Compound & Symmetry & System & Functional & Remark & Result \\
\hline
cubic V₆FeSi & Pm3̄, cubic & - & r²SCAN & - & mean spins by Hirshfeld partitioning (Fe) 1.45 μB \\
Pd2Sc2O7 & Fd-3m & holes & HSE06 + spin-orbit coupling & The holes are so heavy that they may hop rather than move in bands, which the calculation assumes & maximum power factor divided by relaxation time at 300 K 20 ×10¹⁰ W/(m K² s); maximum power factor divided by relaxation time at 600 K 26 ×10¹⁰ W/(m K² s); maximum power factor divided by relaxation time at 900 K 27 ×10¹⁰ W/(m K² s) \\
tetragonal MnCoRh₄Ga₂ & P4/mmm, tetragonal & - & r²SCAN & - & avg. Bader vol. (Mn) 9.9 Å^3; avg. Bader vol. (Co) 10.2 Å^3; avg. Bader vol. (Rh) 16.3 Å^3; avg. Bader vol. (Ga) 11.1 Å^3 \\
hexagonal Zr₂FeCo₃ & P6₃/mmc, hexagonal & - & r2SCAN + spin-orbit coupling & - & orbital contribution to the Zr magnetic moment with spins oriented along the c axis -0.007 Bohr magnetons; Zr orbital moment for magnetization along [120] -0.009 Bohr magnetons; Fe orbital moment for magnetization along [120] 0.048 Bohr magnetons \\
orthorhombic Mn₂Cu₂Al₃ & Cmmm, orthorhombic & - & r2SCAN + spin-orbit coupling & - & orbital contribution to the Mn magnetic moment with spins oriented along the c axis 0.009 Bohr magnetons; Mn orbital moment for magnetization along [1 −0.01 0] 0.014 Bohr magnetons \\
Ba3Ca2Si2N6 & C2/c & electrons & r2SCAN + spin-orbit coupling & - & S (600 K, doping 1e+21 cm⁻³) -50 μV/K \\
tetragonal Y₅Cu₂Zn & I4/mcm, tetragonal & - & r²SCAN & - & electric field gradient (EFG) Vzz at copper nuclei -3.33 ×10²¹ V/m²; asymmetry parameter of the electric field gradient at Cu 0.88; magnitude of CQ(Cu) 17.7 MHz; highest Cu NQR frequency 9.94 MHz; electric field gradient (EFG) Vzz at zinc nuclei 0.91 ×10²¹ V/m²; asymmetry parameter of the electric field gradient at Zn 0.00 \\
orthorhombic CoNi₂B & Cmcm, orthorhombic & - & r2SCAN + spin-orbit coupling & - & local orbital moment on Ni for spin quantisation along the a axis 0.012 Bohr magnetons \\
LaAu2ZnGe & I-4m2 & - & r²SCAN & - & electric field gradient (EFG) Vzz at gold nuclei 11.6 ×10²¹ V/m²; asymmetry parameter of the electric field gradient at Au 0.17 \\
beta-NbON & - & O-on-N antisite defect (ON), in equilibrium with the phases into which the crystal would decompose & r2SCAN with HSE06 band edges & further charges may be stable & E_form at the VBM (q = +1) -2.44 eV; E_form at the VBM (q = 0) 0.30 eV \\
monoclinic Ti₃Ni₂Ir₂ & C2/m, monoclinic & 193Ir Mössbauer spectrum & r²SCAN & - & QS(Ir) 2.45 mm/s; electric field gradient (EFG) Vzz at iridium nuclei 14.1 ×10²¹ V/m²; asymmetry parameter of the electric field gradient at Ir 0.89 \\
tetragonal Fe₂CoGe & P4/mmm, tetragonal & - & r2SCAN + spin-orbit coupling & - & magnetocrystalline anisotropy constant 0.35 MJ/m³; E_MAE 0.035 meV per magnetic atom; magnetocrystalline anisotropy field μ₀H_A 0.50 T; magnetic hardness parameter √(K/(μ₀M_s²)) 0.38; upper limit of the energy product 494 kJ/m³ \\